DFT results

We ran transition-state theory on optB88-vdW//r2SCAN+rVV10 (no better than guessing on published processes) on the initial uptake of MoO2Cl2 after the inhibitor (dimethylamino)trimethylsilane (100 Pa; a layer with a one-molecule gap in each cell wherever it stays) on pair of bare Mo(110) and, as its reference, amorphous SiO2 with 4.1 OH/nm² (P_prec = 10 Pa) (remark: r2SCAN+rVV10 missed its lab check on sticking probabilities; first steps on ideal surfaces, not a film's selectivity; one patch of a glass that a learned potential made; the slab has a lower form; this approach missed its lab check on selectivity; uptake on Mo(110) may be too high) and found that its log10 of the uptake rate on Mo(110) over that on SiO2 (250 °C) is 6.1.